Computed values

Q: What does r²SCAN+rVV10 give for Be1 Pr2 Sb4 (P-4m2)?
A: The volume is 26.4 Å³/atom.

Q: What does r²SCAN+rVV10 give for samarium orthoniobate (C2/c)?
A: The volume is 12.8 Å³/atom.

Task: estimate the DFT (r2SCAN) result for C2 V1 Zr1 (R-3m).
Answer: volume 10.9 Å³/atom

Q: What does DFT (r2SCAN) give for Cd1 In1 Sb1 Te1 (R3m)?
A: The volume is 35.3 Å³/atom.